the bcc W(110) / 7 F atoms per nm² / bcc W(110) junction, listed from the bottom up, close-packed rows parallel | RPBE (remark: the same calculation in r2SCAN missed its lab check; an idealized interface; the parted faces rebuild) | work of separation (at the weakest cut) 2.28 J/m²
Σ39 (111) twist grain boundary in fcc Rh | PBEsol (remark: not checked against measurements) | work of separation 4.18 J/m²
the Σ17 (334)[1-10] symmetric tilt grain boundary in fcc Ir | RPBE (remark: not checked against measurements) | work of separation 3.29 J/m²